Simulation summary

DD-RSH-CAM gives Ba on Bi's site in rhombohedral Bi2Se3 [R-3m] (remark: this method missed its lab check) a highest stable charge of 0.00 e and a lowest stable charge of -1 e. r2SCAN with HSE06 band edges predicts that C on P's site in GaAl3P4 [P-43m] (an ordered alloy) (remark: this method missed its lab check) has a highest stable charge of 0.00 e and a lowest stable charge of -1 e. hybrid DFT (HSE06) predicts that a Pt substitutional on Al in ordered Sc₀.₁₂₅Al₀.₈₇₅N [Cm] (ordered-alloy cell, site 2a, N coordination number 4, mean interatomic distance to these N atoms 1.91 Å) has a highest stable charge of 2 e and a lowest stable charge of -3 e. DD-RSH-CAM gives Ge on As's site in Al2SbAs [P-4m2] (an ordered alloy) (remark: this method missed its lab check) a highest stable charge of 0.00 e and a lowest stable charge of -1 e. DD-RSH-CAM gives a Pb substitutional on Cd in wurtzite CdSe [P6₃mc] (remark: a further charge may be stable) a highest stable charge of 2 e and a lowest stable charge of 0.00 e. r2SCAN+rVV10 with HSE06 band edges predicts that an As substitutional on Cd in ordered Mg₀.₇₅Cd₀.₂₅Te [P-43m] (ordered alloy) (remark: a further charge may be stable) has a highest stable charge of 1 e and a lowest stable charge of -1 e. r2SCAN with HSE06 band edges predicts that a Ge substitutional on Al in ordered AlSb₀.₁₂₅As₀.₈₇₅ [F-43m] (ordered alloy, 16e site, 3 As + 1 Sb neighbours at a mean 2.49 Å) (remark: a further charge may be stable; this method missed its lab check) has a highest stable charge of 1 e and a lowest stable charge of 0.00 e. DD-RSH-CAM gives an I substitutional on Se in ordered GeSe₀.₂₅S₀.₇₅ [P-1] (ordered alloy) (remark: this method missed its lab check) a highest stable charge of 1 e and a lowest stable charge of -1 e. hybrid DFT (HSE06) gives F-for-Se substitution in suspended single-layer GeSe with puckered (phosphorene-like) structure a highest stable charge of 1 e and a lowest stable charge of -1 e. r2SCAN with HSE06 band edges gives a Cu substitutional on In in ordered In₀.₅Al₀.₅P [P-4m2] (remark: this method missed its lab check) a highest stable charge of 0.00 e and a lowest stable charge of -2 e. r2SCAN+rVV10 with HSE06 band edges gives a Bi substitutional on S in 3R-MoS₂ (at the 3a Wyckoff position with 3 Mo nearest neighbours, average distance 2.40 Å) (remark: this method missed its lab check) a highest stable charge of 0.00 e and a lowest stable charge of -1 e. hybrid DFT (HSE06) predicts that a C substitutional on O in α-Ga₂O₃ [R-3c] (remark: a further charge may be stable) has a highest stable charge of 6 e. r2SCAN with HSE06 band edges gives a Co substitutional on Pb in PbZrO₃ [Pbam] (Wyckoff site 4g, coordinated by 4 O atoms, average bond length 2.50 Å) (remark: the carriers may be the host's own; a charge may not be stable; this method missed its lab check) a highest stable charge of 4 e. DD-RSH-CAM predicts that a Co substitutional on Hf in ordered Hf₀.₅Zr₀.₅O₂ [Cmmm] (remark: the carriers may be the host's own; a charge may not be stable; a further charge may be stable; this method missed its lab check) has a highest stable charge of 3 e. r2SCAN with HSE06 band edges gives interstitial Pd in ordered Mg₀.₅Zn₀.₅O [Pmc2₁] (ordered alloy) (remark: a lower state may be missing; a further charge may be stable) a highest stable charge of 3 e and a lowest stable charge of 0.00 e. hybrid DFT (HSE06) predicts that interstitial Pd in cubic ZnSe (remark: a lower state may be missing; a further charge may be stable; this method missed its lab check) has a highest stable charge of 1 e and a lowest stable charge of 0.00 e. r2SCAN with HSE06 band edges gives As on O's site in Pb2ZrTiO6 [R3m] (on the 9b site with 1 Zr + 1 Ti + 1 Pb neighbours at a mean 2.19 Å) (remark: a further charge may be stable; this method missed its lab check) a highest stable charge of 7 e. hybrid DFT (HSE06) gives Cl on As's site in InAl3As4 [P-43m] (an ordered alloy) a highest stable charge of 2 e and a lowest stable charge of 0.00 e. hybrid DFT (HSE06) gives a Sn substitutional on Ga in ordered Ga₀.₈₇₅Al₀.₁₂₅As [F-43m] (ordered-alloy cell, site 4a, As coordination number 4, mean interatomic distance to these As atoms 2.46 Å) (remark: this method missed its lab check) a highest stable charge of 1 e and a lowest stable charge of 0.00 e. r2SCAN with HSE06 band edges gives interstitial Mn in Si₂CN₄ [Aea2] (remark: a lower state may be missing) a highest stable charge of 2 e and a lowest stable charge of -2 e. r2SCAN+rVV10 with HSE06 band edges gives interstitial N in 1T-HfS₂ (remark: a lower state may be missing) a highest stable charge of 1 e and a lowest stable charge of -1 e. hybrid DFT (HSE06) predicts that Br on O's site in YAG (Y3Al5O12) [Ia-3d] (remark: a further charge may be stable; a lower state may be missing; the carriers may be the host's own; a charge may not be stable; this method missed its lab check) has a highest stable charge of 5 e and a lowest stable charge of -1 e. DD-RSH-CAM gives a Si substitutional on Sb in orthorhombic Sb₂S₃ (substitutional on Wyckoff letter c (multiplicity 4), sulfur coordination number 5, mean neighbour distance 2.70 Å) (remark: this method missed its lab check) a highest stable charge of 1 e and a lowest stable charge of -1 e. hybrid DFT (HSE06) gives a K substitutional on B in zincblende BP [F-43m] a highest stable charge of 1 e and a lowest stable charge of -2 e. r2SCAN with HSE06 band edges predicts that a Nb substitutional on Ga in ordered Ga₀.₇₅Al₀.₂₅P [P-43m] (ordered alloy) (remark: a charge may not be stable) has a highest stable charge of 2 e and a lowest stable charge of -1 e. DD-RSH-CAM gives Nb on Sb's site in rhombohedral Sb2Te3 [R-3m] (remark: a charge may not be stable; this method missed its lab check) a highest stable charge of 1 e and a lowest stable charge of 0.00 e. r2SCAN+rVV10 with HSE06 band edges gives I on Te's site in BiSbTe3 [P2/m] (an ordered alloy, on the 2n site with 1 Sb + 2 Bi neighbours at a mean 3.04 Å) (remark: a further charge may be stable; this method missed its lab check) a highest stable charge of 1 e and a lowest stable charge of 0.00 e. r2SCAN with HSE06 band edges predicts that interstitial Pd in Aurivillius-phase SrBi₂Ta₂O₉ [Cmc2₁] (remark: a further charge may be stable; a lower state may be missing) has a highest stable charge of 4 e and a lowest stable charge of 0.00 e. DD-RSH-CAM predicts that interstitial H in ordered In₀.₂₅Al₀.₇₅P [P-43m] (ordered alloy) (remark: a lower state may be missing; this method missed its lab check) has a highest stable charge of 1 e and a lowest stable charge of -1 e. hybrid DFT (HSE06) predicts that Mo-site Fe paired with a neighbouring Te vacancy in free-standing ML 2H-MoTe₂ has a highest stable charge of 1 e and a lowest stable charge of -1 e. r2SCAN with HSE06 band edges gives a Bi substitutional on Sc in cubic Sc₂O₃ [Ia-3] (at the 8a Wyckoff position with 6 O nearest neighbours, average distance 2.12 Å) (remark: a further charge may be stable) a highest stable charge of 2 e and a lowest stable charge of -2 e. r2SCAN with HSE06 band edges predicts that a Rh substitutional on Al in luzonite Ga₀.₇₅Al₀.₂₅As [P-43m] (ordered alloy) (remark: a charge may not be stable) has a highest stable charge of 2 e and a lowest stable charge of -2 e.